First-principles data

Formula & Symmetry & System & Functional & Remark & Result & observed \\
\hline
TlK$_{4}$CuO$_{2}$S & P4/mmm & - & r2SCAN+D3(BJ) & - & calculated band gap 1.58 eV & - \\
BaPtF & R-3m & - & PET-MAD-S 1.6 (machine-learned potential) & - & volume 23.2 Å³/atom & - \\
Ca$_{2}$Pd$_{2}$In & Immm & - & GGA-PBEsol & - & lowest optical phonon at the zone centre (negative if imaginary) 72.49 cm⁻¹; electron-phonon coupling constant λ 0.279; electrons' mean free path at 300 K 10.70 nm & - \\
Sn$_{2}$Si$_{3}$C$_{3}$ & Pm & - & r²SCAN & - & mean distance from the Sn site to its first shell of neighbours 2.574 Å & - \\
Zr$_{2}$Co & I4/mcm & - & r²SCAN & without LO-TO splitting & highest zone-center phonon frequency 207 cm-1 & - \\
Sr3CaO4 & P-43m & - & MACE-MPA-0 (machine-learned potential) & - & formation energy -2.76 eV/atom & - \\
Ba$_{2}$CoGa & R3m & uniaxial [11-20] strain of +0.5% & GGA-PBEsol & - & lowest optical phonon at the zone centre (negative if imaginary) 35.40 cm⁻¹ & - \\
SnGeHgO$_{2}$Cl$_{2}$ & Cm & - & DFT-LDA & doubtful: it includes the strain energy of another functional's geometry & formation energy -1.09 eV/atom & - \\
VFe2ZnN & P4/mmm & - & GGA-PBEsol & not the ground state & formation energy -0.34 eV/atom & - \\
In3GaSe4 & R3m & -1.6% uniaxial strain along [11-20] & rVV10 & - & energy relative to the unstrained cell 1.301 meV/atom; uniaxial stress, positive in tension -0.897 GPa & - \\
Cd$_{4}$Zn$_{2}$Se$_{5}$Te & P3m1 & under an applied pressure of 1.5 GPa & GGA-PBEsol & - & volume 26.4 Å³/atom & - \\
ScAgIn & Amm2 & - & r²SCAN & - & volume 20.9 Å³/atom & - \\
CsCl-type TiCo & - & +1% isotropic strain within the (110) plane & HSE & doubtful & density of states within about 0.2 eV of the Fermi level 0.305 states/eV per atom; spin polarisation near the Fermi level 61.19 %; largest spin moment on one atom 1.700 μB & - \\
InNbO$_{4}$ & P2$_{1}$2$_{1}$2 & - & GGA-PBEsol & - & lowest optical phonon at the zone centre (negative if imaginary) 60.38 cm⁻¹; mean lattice thermal conductivity at 300 K 2.156 W/(m K); mean lattice thermal conductivity at 300 K with a single isotope of each element 2.157 W/(m K) & - \\
TiRuIrSn & I-4m2 & - & GGA-PBEsol & - & elastic Debye temperature 376.8 K & - \\
Mn2FeGa & F-43m & - & DFT-LDA & doubtful: it includes the strain energy of another functional's geometry & formation energy 0.05 eV/atom & - \\
Ga$_{5}$P$_{4}$Sb & Imm2 & -0.5% isotropic strain within the (100) plane & PET-MAD-S 1.6 (machine-learned potential) & without LO-TO splitting & highest zone-center phonon frequency 379 cm-1 & - \\
V$_{3}$Mo$_{2}$ & R-3m & - & SevenNet-0 (machine-learned potential) & - & elastic constant C11 276.5 GPa; elastic constant C12 223.5 GPa; elastic constant C13 204.0 GPa; elastic constant C33 278.9 GPa; elastic constant C44 35.54 GPa & - \\
Al$_{6}$P$_{3}$AsSb$_{2}$ & P3m1 & uniaxial [0001] strain of -0.5% & revTPSS & - & volume 23.7 Å³/atom & - \\
Ga$_{4}$Bi$_{2}$AsSb & P3m1 & - & AM05 & doubtful: it includes the strain energy of another functional's geometry & formation energy -0.04 eV/atom & - \\
VWS2Te2 & P3m1 & - & r2SCAN+rVV10 & - & density 7.082 g/cm³; mean distance to the nearest neighbour 2.498 Å; lattice constant a 3.371 Å; lattice constant c 13.20 Å; mean distance from the V site to its 3 nearest neighbours 2.353 Å & - \\
Co$_{2}$FeAl & Fm-3m & uniaxial [111] strain of +0.75% & SevenNet-0 (machine-learned potential) & - & volume 11.6 Å³/atom & - \\
GaAlB$_{2}$N$_{4}$ & Pm & +1.5% isotropic strain within the (010) plane & DFT-LDA & - & energy relative to the unstrained cell 7.610 meV/atom; mean in-plane stress, positive in tension 10.18 GPa & - \\
hcp Ir & - & +3.6% isotropic strain within the (11-20) plane & r²SCAN & - & lattice constant a 2.790 Å; lattice constant c 4.579 Å; density 21.31 g/cm³; mean distance to the nearest neighbour 2.670 Å; shortest distance from Ir to its first shell of neighbours 2.670 Å; longest distance from Ir to its first shell of neighbours 2.807 Å & unstrained Ir (fcc, Fm-3m): density 22.56 g/cm³ (293.15 K) \\